CH3C(CH2)N adsorbed on Mo(321) by rev-vdW-DF2 => net Bader charge of the adsorbate -1.29 e, work-function difference between the surface with and without the adsorbate, one adsorbate per 1.11 nm² -0.38 eV, maximum harmonic vibrational wavenumber of the adsorbate 2996 cm-1
aniline adsorbed on α-cristobalite SiO2(101) with 4.9 single silanols per nm², intact molecule, surface coverage 0.61 nm^-2 by r2SCAN+rVV10 => net Bader charge of the adsorbate 0.07 e, E_vac(after adsorption) − E_vac(before adsorption) -0.40 eV
InMe3 adsorbed on Ru(0001), with a full layer of H in fcc hollows, intact molecule, surface coverage 0.99 nm^-2 by r2SCAN+rVV10 => net Bader charge of the adsorbate 0.01 e, work function shift upon adsorption -0.01 eV
SF6 adsorbed on fluorinated α-Al2O3(0001), with 15.3 bridging F per nm², coverage 0.73 per nm², intact by r2SCAN+rVV10 => net Bader charge of the adsorbate 0.00 e, E_vac(after adsorption) − E_vac(before adsorption) -0.01 eV
SiClN(CH3)2/MoSi2(10-11) (hexagonal phase, Si termination) by rev-vdW-DF2 => net Bader charge of the adsorbate -0.43 e, work-function difference between the surface with and without the adsorbate, one adsorbate per 1.07 nm² -0.63 eV, maximum harmonic vibrational wavenumber of the adsorbate 3029 cm-1
Co(CO)2(NO) on the Al/Co-terminated (110) surface of CoAl by rev-vdW-DF2 => net Bader charge of the adsorbate -0.92 e, work-function difference between the surface with and without the adsorbate, one adsorbate per 0.91 nm² 0.40 eV, maximum harmonic vibrational wavenumber of the adsorbate 1847 cm-1
NH on Al-terminated RuAl(100) by rev-vdW-DF2 => net Bader charge of the adsorbate -1.44 e, work-function difference between the surface with and without the adsorbate, one adsorbate per 1.07 nm² 0.11 eV, maximum harmonic vibrational wavenumber of the adsorbate 3319 cm-1
CCHCC adsorbed on Cu(111) by rev-vdW-DF2 => net Bader charge of the adsorbate -1.08 e, work-function difference between the surface with and without the adsorbate, one adsorbate per 0.9 nm² -0.17 eV, maximum harmonic vibrational wavenumber of the adsorbate 3003 cm-1
SiHOC(CF3)(CHC(CF3)(O)) adsorbed on Rh(111) by rev-vdW-DF2 => net Bader charge of the adsorbate -0.09 e, work-function difference between the surface with and without the adsorbate, one adsorbate per 1.57 nm² 0.21 eV, maximum harmonic vibrational wavenumber of the adsorbate 3044 cm-1
SiHCl on Si-terminated NiSi2(111) by rev-vdW-DF2 => net Bader charge of the adsorbate -0.01 e, work-function difference between the surface with and without the adsorbate, one adsorbate per 1.15 nm² 0.30 eV, maximum harmonic vibrational wavenumber of the adsorbate 2109 cm-1
CH2CHCHC on the Al/Ir-terminated (110) surface of IrAl by rev-vdW-DF2 => net Bader charge of the adsorbate -0.93 e, work-function difference between the surface with and without the adsorbate, one adsorbate per 1.02 nm² -0.51 eV, maximum harmonic vibrational wavenumber of the adsorbate 3105 cm-1
(2,4-dimethylpentadienyl)(ethylcyclopentadienyl)ruthenium adsorbed on Co(0001), with a full layer of H in fcc hollows, coverage 1.19 per nm², intact by r2SCAN+rVV10 => net Bader charge of the adsorbate 0.03 e, work function shift upon adsorption -0.81 eV, adsorbate spin magnetic moment from Hirshfeld partitioning (absolute value) 0.01 Bohr magnetons